Calculated properties

Task: estimate the LAK + Landauer transport result for the fcc Cu(111) junction with an F areal density of 7.5 × 10¹⁸ m⁻² between the two Cu leads (listed from the bottom up, close-packed rows parallel, the two leads twinned) (remark: the same calculation in r2SCAN missed its lab check on sharp joins of pure metals; an idealized interface).
Answer: specific resistance 1.14 fΩ m², mean electron reflectance 56.1 % and specific Landauer conductance (per unit area) 0.4906 ×10¹⁵ S/m²

Q: What does PBEsol + Landauer transport give for the asymmetric 45.0° grain boundary (4 -4 1)/(-1 -14 10) (Σ99) in fcc Ir (remark: the same calculation in r2SCAN missed its lab check)?
A: The specific resistance is 0.671 fΩ m², the mean electron reflectivity seen from the (4 4̄ 1) grain is 57.6 %, the mean electron reflectivity seen from the (1̄ 1̄4 10) grain is 58.0 % and the specific Landauer conductance (per unit area) is 0.8605 ×10¹⁵ S/m².

Task: estimate the PBEsol + Landauer transport result for the Σ89 (13 3 0)[001] symmetric tilt grain boundary in bcc W (remark: the same calculation in r2SCAN missed its lab check).
Answer: specific resistance 0.955 fΩ m², mean electron reflectance 47.8 % and specific Landauer conductance (per unit area) 0.5000 ×10¹⁵ S/m²

Task: estimate the PBEsol + Landauer transport result for the Σ5 (310)[001] symmetric tilt grain boundary in CsCl-type RuAl (remark: the same calculation in r2SCAN missed its lab check on pure metals' clean boundaries).
Answer: specific resistance 2.23 fΩ m², mean electron reflectance 74.5 % and specific Landauer conductance (per unit area) 0.3342 ×10¹⁵ S/m²

Task: estimate the LAK + Landauer transport result for the (1 2 1) antiphase domain boundary with translation vector 1/2[1 1̄ 1] in NiAl with the CsCl structure (remark: the same calculation in r2SCAN missed its lab check on pure metals' clean boundaries).
Answer: specific resistance 0.203 fΩ m², mean electron reflectance 17.5 % and specific Landauer conductance (per unit area) 0.8611 ×10¹⁵ S/m²

Q: What does LAK + Landauer transport give for the (10-11)[1-210] symmetric tilt grain boundary in hcp Ru (remark: the same calculation in r2SCAN missed its lab check)?
A: The specific resistance is 0.287 fΩ m², the mean electron reflectance is 31.8 % and the specific Landauer conductance (per unit area) is 1.109 ×10¹⁵ S/m².

Q: What does LAK + Landauer transport give for the Σ55 (756)[11-2] symmetric tilt grain boundary in bcc Ta (remark: the same calculation in r2SCAN missed its lab check)?
A: The specific resistance is 0.661 fΩ m², the mean electron reflectance is 51.9 % and the specific Landauer conductance (per unit area) is 0.7857 ×10¹⁵ S/m².

Task: estimate the r²SCAN + Landauer transport result for the asymmetric 52.2° grain boundary (3 -4 0)/(2 -11 10) (Σ75) in CsCl-type IrAl (remark: this method missed its lab check on pure metals' clean boundaries; a form of nearly equal energy has another resistance; may not be converged).
Answer: specific resistance 9.71 fΩ m², mean electron reflectivity seen from the (3 4̄ 0) grain 74.9 %, mean electron reflectivity seen from the (2 1̄1 10) grain 75.1 % and specific Landauer conductance (per unit area) 0.07721 ×10¹⁵ S/m²

Task: estimate the r²SCAN + Landauer transport result for the Si-rich antiphase boundary on (0 0 1) with displacement vector 1/3[0 0 -1] in C11b WSi2 (remark: this method missed its lab check on pure metals' clean boundaries; sensitive to the cell, as the crystal has few channels).
Answer: specific resistance 3.14 fΩ m², mean electron reflectance 29.9 % and specific Landauer conductance (per unit area) 0.09512 ×10¹⁵ S/m²